DFT results

r2SCAN+rVV10 run on Ru(0001) with one hcp-bound O atom per four top-layer Ru atoms (2×2 periodicity), C atom (bonded to 3 C) of intact adsorbed Pt(MeCp)Me3, θ = 0.99 nm⁻² (remark: partly dissociated, with a bond stretched by over 18%) finished: shortest C–C bond length = 1.36 Å, d_max(C–C) = 1.49 Å, vertical distance above the highest heavy atom of the adsorbate-free surface = 2.7 Å
HSE06 hybrid DFT run on monoclinic IGZO [P2/m], complex of a missing oxygen atom and a zinc-on-gallium antisite, no cation disorder, lowest-energy defect geometry at each charge (remark: not checked against measurements) finished: P_min (q = +1, E_F at VBM), lowest principal value of the elastic dipole tensor P_ij (P > 0 for expansion) = 3.3 eV, intermediate principal double-force moment of the defect (elastic dipole, positive = expansive), charge +1, Fermi level at the top of the valence band = 4.6 eV, largest eigenvalue of the defect force-dipole tensor at charge +1, with the Fermi level at the valence band edge (positive when the defect expands the lattice) = 8.2 eV
r2SCAN+rVV10 run on AlCl₃ adsorbed on an α-cristobalite SiO₂(101) slab carrying 4.9 Si-H per nm², molecularly adsorbed at 0.61 per nm² finished: Q_Bader(adsorbate), net = 0.01 e, adsorbate-induced shift of the vacuum level = 0.74 eV
LDA on r2SCAN+rVV10 geometries run on slab model of the orthorhombic Pca21 HfO₂ (001) surface (free-standing, 6 cation layers), in-plane lattice biaxially strained by -1.5%, c is the polar axis, negative face decorated with H⁺ and positive face with OH⁻, each at 1 per 25 Å² (remark: not checked against measurements; rough, as the bare film leaves this phase) finished: H₂O adsorption energy per pair of charges placed on the faces, relative to the clean slab (negative if exothermic) = -1.520 eV
GGA-PBEsol run on β-Si₃N₄(0001) with surface densities of 6.0 nm⁻² for NH₂ and 6.0 nm⁻² for NH, band of the antisymmetric C-H stretch of CH3 bonded to N (2 modes per cell) at the reacting site after the step N-H* + SiMe2(NMe2)2 → N-SiMe2(NMe2)* + HNMe2, cell covering 1.5 square nanometres (remark: such values missed their lab check in r2SCAN+rVV10; the product may have lower forms) finished: harmonic band position averaged over modes with intensities as weights = 3022 cm-1
r2SCAN+rVV10 run on 5-layer stack of WS2 in AbA BcB CaC BcB CaC stacking, stacking written from the bottom layer up, anion sites capitalized finished: interlayer gap d between layers 1 and 2 from the bottom, measured between facing atomic planes = 3.130 Å, interlayer gap d between layers 2 and 3 from the bottom, measured between facing atomic planes = 3.120 Å, interlayer gap d between layers 3 and 4 from the bottom, measured between facing atomic planes = 3.120 Å, interlayer gap d between layers 4 and 5 from the bottom, measured between facing atomic planes = 3.130 Å
HSE06-D3//r2SCAN+rVV10 run on N2H4 adsorbed on Si(111), with one CH3 on each top Si atom, coverage 0.87 per nm², intact (remark: not checked against measurements) finished: E_ads (negative for stable adsorption) = -0.20 eV
r2SCAN+rVV10 run on H-terminated Si(001)-(2×1), reaction GaCH3(g) + H* → GaH(CH3)* (insertion in a surface bond) at a surface Ge atom next to Si, calculated in a cell of 2.36 square nanometers (remark: not checked against measurements) finished: adsorption energy prior to reaction (negative values indicate binding) = -0.68 eV, E_rxn of the product vs. separated reactants = -1.49 eV
harmonic transition-state theory on rev-vdW-DF2 run on CH₂CN* + O* → CHCN* + OH* on W(110) (remark: this method missed its lab check on barriers) finished: 200 °C forward rate constant per site at unit coverages, log10(k/s⁻¹) = -4.0, 300 °C forward rate constant per site at unit coverages, log10(k/s⁻¹) = -1.1, 400 °C forward rate constant per site at unit coverages, log10(k/s⁻¹) = 1.0, log10 of the reverse rate constant in s⁻¹ at 300 °C, per site at unit coverages = 7.7
transition-state theory on optB88-vdW//r2SCAN+rVV10 run on Mo(110) (clean surface), bis(cyclopentadienyl)dihydridomolybdenum adsorbed on a full inhibitor layer of butanethiol (bound by BuSH → C4H9S* + ½ H2; 5.9 per nm²), cell footprint 1.54 nm² (remark: not checked against measurements; with estimated vibrations) finished: lg(k_des/s⁻¹), molecular desorption, T = 150 °C = 12.1, lg(k_des/s⁻¹), molecular desorption, T = 250 °C = 13.0
rev-vdW-DF2//PBE0-D3(BJ) run on gas-phase reaction SiH3OCH(CH3)2 → CH3CHCH2 + SiH3OH (remark: the same calculation in ωB97M-V missed its lab check on main-group barriers) finished: ΔH‡_298 (single step) = 212.5 kJ/mol
ωB97M-V//ωB97X-D3(BJ) run on gas-phase dissociation VO(OMe)⁻ → VO⁻ + OCH3 (remark: not checked against measurements) finished: dissociation energy at 0 K = 4.09 eV
transition-state theory on r2SCAN+rVV10 run on hydroxylated monoclinic ZrO2(-111), with 4.5 bridging OH per nm², reaction O-H* + Ru(EtCp)2 → O-Ru(EtCp)* + EtCpH (Ru(EtCp)2 = bis(ethylcyclopentadienyl)ruthenium) at a full inhibitor layer of butanal (bound by butanal + H* → C4H9O*; 3.0 per nm²), 1.33 nm² cell, gas at 10 Pa (remark: not checked against measurements; from a constrained structure, not a true saddle; with estimated vibrations) finished: log10 of the pre-exponential factor for the reaction from the adsorbed state in s⁻¹ at 250 °C = 12.5, log10 of the forward rate constant from the adsorbed state (s⁻¹) at 250 °C = -24.7
r2SCAN-D4//ωB97X-D3(BJ) run on gaseous ZrCp(NH2), name: amido(cyclopentadienyl)zirconium (remark: the singlet is spin-contaminated, so the true gap is probably about twice this) finished: relative electronic energy of the singlet (triplet = 0) = 0.17 eV
harmonic transition-state theory on rev-vdW-DF2 run on carbon-depositing step CHC* → CH* + C* on the (211) face of iridium (remark: this method missed its lab check on barriers) finished: log10(k_1/s⁻¹), forward step, T = 200 °C = -0.8, log10(k_1/s⁻¹), forward step, T = 300 °C = 1.7, log10(k_1/s⁻¹), forward step, T = 400 °C = 3.4, log10 of the reverse rate constant in s⁻¹ at 300 °C, per site at unit coverages = 3.5
r2SCAN + T-matrix and Boltzmann transport run on zinc blende aluminium phosphide [F4̄3m], Al vacancy, defects of charge -3, ignoring scattering from mobile carriers (remark: this method missed its lab check on dopants that give free carriers; the defect's scattering is probably a little low; the change in the bonds probably reaches beyond the atoms calculated; a lower structure may have been missed; this charge state may not be the stable one) finished: phonon thermal conductivity at 300 K and a defect density of 1 × 10¹⁷ cm⁻³ = 105 W/m·K, phononic thermal conductivity at 300 K with 1 × 10¹⁸ defects per cubic centimeter = 103 W/m·K, lattice thermal conductivity at 300 K for a defect concentration of 1 × 10¹⁹ cm⁻³ = 86.2 W/m·K, lattice thermal conductivity at 300 K for a defect concentration of 1 × 10²⁰ cm⁻³ = 44.3 W/m·K, phonon heat conductivity for 1 × 10²¹ defects per cubic centimeter at 300 K = 15.2 W/m·K
PBEsol + non-self-consistent spin-orbit coupling run on cubic platinum [Fm3̄m], freestanding (100) thin film (t = 0.78 nm), d = 4 ML, current parallel to [001], T = 300 K (remark: not checked against measurements) finished: ballistic conductance per unit width = 11.4 G₀/nm, ballistic conductance normalised to cross-sectional area = 1.12 ×10¹⁵ S/m², per-area ballistic conductance ratio (G/A)/(G/A)_bulk = 0.638, fraction of bulk conductivity at the same constant scattering time = 0.460
scalar-relativistic PBE0 run on isolated neutral N–Hf atom pair, lowest-lying state found, classical elastic scattering, repulsive part of the interaction, vs. relative kinetic energy (remark: not checked against measurements) finished: momentum transfer cross-section σ_mt at a collision energy of 100 eV = 2.62 Å², momentum transfer cross-section σ_mt at a collision energy of 300 eV = 1.64 Å², momentum transfer cross-section σ_mt at a collision energy of 1000 eV = 0.841 Å², momentum transfer cross-section σ_mt at a collision energy of 3000 eV = 0.402 Å²
transition-state theory with Eckart tunneling on CCSD(T)//ωB97X-D3(BJ) run on vapor-phase ligand metathesis of NbF₅ with SiH₂Cl₂ giving NbHF₄ and SiHCl₂F (remark: not checked against measurements; its basis overbinds saddles with such heavy atoms, so the barrier is probably too low) finished: log10 rate constant (cm3 molecule-1 s-1, 100 °C, high-P limit) = -23.9, log10 rate constant (cm3 molecule-1 s-1, 200 °C, high-P limit) = -22.0, log10 rate constant (cm3 molecule-1 s-1, 300 °C, high-P limit) = -20.7, log10 rate constant (cm3 molecule-1 s-1, 400 °C, high-P limit) = -19.8
HSE06 + transition-state theory with r2SCAN prefactors run on an O vacancy in amorphous In-Zn oxide (In:Zn = 1:2), 156-atom sample no. 7 (remark: a learned potential made the glass; not checked against measurements; the highest saddle's energy is only estimated) finished: activation energy for defect diffusion (charge +2, 100–400 °C) = 1.15 eV, log10 of the diffusion prefactor in cm²/s (charge +2, 100 to 400 °C) = -1.4
r2SCAN+rVV10//rev-vdW-DF2 run on reaction Pt(CH3)2(cod)(g) + SiH2I2(g) → PtSi(s) + 4 C2H2(g) + 3 H2(g) + 2 CH3(g) + 2 I(g), cod: 1,5-cyclooctadiene (remark: this method missed its lab check, putting depositions too far uphill) finished: ΔE_elec of reaction = 15.34 eV, Gibbs free energy of reaction at 200 °C and 1 bar partial pressure of each gas = 8.01 eV, Gibbs free energy of reaction at 300 °C and 1 bar partial pressure of each gas = 6.71 eV, Gibbs free energy of reaction at 400 °C and 1 bar partial pressure of each gas = 5.40 eV
r2SCAN-D4//ωB97X-D3(BJ) run on C₂H₅ + Br⁺ + 2e⁻ channel in the electron ionization of gas-phase C₂H₅Br, parent molecule: bromoethane finished: thermodynamic threshold energy at 0 K = 14.63 eV
rev-vdW-DF2 run on reaction 3 RuSi(s) + RuH2(PF3)4(g) → 4 RuP(s) + 3 SiF4(g) + H2(g) (remark: this method missed its lab check, putting depositions too far uphill) finished: ΔE_elec of reaction = -8.79 eV, Gibbs free energy of reaction at 200 °C and 1 bar partial pressure of each gas = -10.85 eV, Gibbs free energy of reaction at 300 °C and 1 bar partial pressure of each gas = -11.24 eV, Gibbs free energy of reaction at 400 °C and 1 bar partial pressure of each gas = -11.63 eV
DFT-LDA run on monoclinic (P21/c) HfO2 with Y on 6.25% of the cation sites and compensating vacancies on 1.56% of the O sites, with the dopants filling adjacent cation planes in turn, normal to the polar phase's c axis, stress-free, Hf30Y2O63 cell finished: tr(ε^S)/3 (static, relative) = 17.2, smallest principal value of ε_r^S (static) = 14.4, intermediate principal static dielectric constant at constant strain = 17.6, highest principal static relative permittivity at constant strain = 19.5